Computed values

HSE run on huntite-type YGa3B4O12 finished: magnetic moment = 0.00 μB/atom